Calculated properties

DFT-PBE gives CuMnO2 (copper manganese oxide) (P4/mmm, #123) (at p = 4.5 GPa) a unit-cell edge length a of 2.912 Å, a cell length c of 4.740 Å, a density of 6.216 g/cm^3, a ⟨dNN⟩ of 2.059 Å, a minimum first-shell distance around Cu of 2.059 Å and a largest Cu–ligand distance in the first coordination shell of 2.059 Å. In the lab, CuMnO2 (crednerite, C2/m) at ambient pressure shows a density of 5.46 g/cm³ (calculated from X-ray cell). DFT (LDA) predicts that In2Ag2SSe3 (C2, #5) (uniaxial strain ε = -1.5% along [100]) has a unit-cell edge length a of 12.82 Å, a b-axis lattice constant of 6.001 Å, a cell length c of 5.921 Å, a density of 5.824 g/cm^3, a ⟨dNN⟩ of 2.501 Å and a minimum first-shell distance around S of 2.443 Å. DFT-PBEsol predicts that SrSnO3 (R-3) (-1% uniaxial strain along [0001]) has a unit-cell edge length a of 5.626 Å, a cell length c of 15.93 Å, a density of 5.804 g/cm^3, a ⟨dNN⟩ of 2.141 Å, a minimum first-shell distance around Sn of 2.074 Å and a largest Sn–ligand distance in the first coordination shell of 2.129 Å. When unstrained SrSnO3 (perovskite, Pnma) is measured, the density is 6.434 g/cm³ (from unit-cell volume). DFT-PBE gives CaCuOS (Pmmm) a unit-cell edge length a of 3.691 Å, a b-axis lattice constant of 4.066 Å, a cell length c of 4.485 Å, a density of 3.743 g/cm^3 and a ⟨dNN⟩ of 2.264 Å. rev-vdW-DF2 gives 2H-WSe2 ((0001) plane strained biaxially by +1.5%) a unit-cell edge length a of 3.352 Å, a cell length c of 13.01 Å, a density of 8.969 g/cm^3, a ⟨dNN⟩ of 2.556 Å, a minimum first-shell distance around W of 2.556 Å and a largest W–ligand distance in the first coordination shell of 2.556 Å. In the lab, unstrained WSe2 (2H, P63/mmc) shows a = 3.282, c = 12.937 Å and a density of 9.35 g/cm³. DFT-r2SCAN gives Al2BaB2O7 (R32, #155) a unit-cell edge length a of 5.027 Å, a cell length c of 24.47 Å, a density of 3.022 g/cm^3 and a ⟨dNN⟩ of 1.564 Å. As measured, it has a = 5.001, c = 24.387 Å (single crystal). r2SCAN+D3(BJ) predicts that PtPdTe2S2 (Pm) has a unit-cell edge length a of 4.792 Å, a b-axis lattice constant of 3.780 Å, a cell length c of 6.976 Å, a density of 8.161 g/cm^3, a ⟨dNN⟩ of 2.497 Å and a β (conventional cell) of 91.69 deg. DFT-r2SCAN gives Y2O3 (P42/mcm) a unit-cell edge length a of 5.346 Å, a cell length c of 5.582 Å, a density of 4.701 g/cm^3 and a ⟨dNN⟩ of 2.240 Å. In the lab, Y2O3 (cubic, Mn2O3 type, Ia-3) shows a density of 5.01 g/cm³ (X-ray cell dimensions). PBE+U predicts that AgNiTi2F11 (C2/m) has a unit-cell edge length a of 9.012 Å, a b-axis lattice constant of 6.687 Å, a cell length c of 7.452 Å and a β (conventional cell) of 115.5 deg. DFT-PBEsol predicts that GaAl3N4 (gallium aluminum nitride) (C2/m, #12) has a unit-cell edge length a of 10.30 Å, a b-axis lattice constant of 3.303 Å, a cell length c of 10.30 Å, a density of 4.244 g/cm^3, a ⟨dNN⟩ of 1.903 Å and a β (conventional cell) of 112.5 deg. DFT-PBEsol predicts that ScAlO3 (scandium aluminum oxide) (I4/mcm, #140) has a unit-cell edge length a of 5.104 Å, a cell length c of 7.165 Å, a density of 4.267 g/cm^3 and a ⟨dNN⟩ of 1.909 Å. When ScAlO3 (perovskite, Pnma) is measured, the density is 4.28 g/cm³. DFT-PBEsol predicts that Ba2TiPbO6 (barium titanium lead oxide) (Amm2, #38) ((100) plane strained biaxially by +3.6%) has a unit-cell edge length a of 7.927 Å, a b-axis lattice constant of 6.133 Å, a cell length c of 6.201 Å, a density of 6.894 g/cm^3, a ⟨dNN⟩ of 2.118 Å and a minimum first-shell distance around Ti of 1.810 Å.